First-principles data

formula, symmetry, system, theory, remark, result
Mg2NbPd3, P4/mmm, +2% biaxial strain in the (100) plane, r²SCAN, doubtful, strain-induced change in total energy 9.553 meV/atom
ordered Cs0.5K0.5NaTe, P4mm, +1.2% biaxial strain in the (110) plane, mBEEF, -, strain-induced change in total energy 1.063 meV/atom; mean in-plane stress σ_∥ (positive = tensile) 0.343 GPa
ordered Ge0.875Si0.125, Cm, +4.5% shear strain between [100] and [010], LDA, -, strain-induced change in total energy 6.058 meV/atom; shear stress 1.898 GPa
SrCu2O2, I4_1/amd, "+1.6% uniaxial strain along [110], other dimensions held", PBEsol, -, strain-induced change in total energy 1.076 meV/atom; uniaxial stress (tension positive) 1.487 GPa
K3HCl2, P-3m1, -0.75% uniaxial strain along [11-20], PBEsol, -, strain-induced change in total energy 0.097 meV/atom; uniaxial stress (tension positive) -0.149 GPa
SiP, P-3m1, +0.5% biaxial strain in the (0001) plane, r²SCAN+D4, -, strain-induced change in total energy 0.656 meV/atom; mean in-plane stress σ_∥ (positive = tensile) 1.035 GPa
LT-ZrMo2O8, -, -1% uniaxial strain along [001], PBEsol, -, strain-induced change in total energy 0.545 meV/atom; uniaxial stress (tension positive) -0.955 GPa
Ge, P43212, +2.25% shear strain between [110] and [001], PBEsol, -, strain-induced change in total energy 1.590 meV/atom; shear stress 1.108 GPa